compound, symmetry, system, functional, result
ordered Zr0.25Ti0.75N, C2/m, under uniaxial strain of +0.75% in the [001] direction, WC, density of states within about 0.2 eV of the Fermi energy 0.404 states/eV per atom; E_strain 0.672 meV per atom; uniaxial stress (tension positive) 2.885 GPa
CuGe2Sn3O6, P4mm, -, GGA-PBE, net magnetization 0.0 μ_B/atom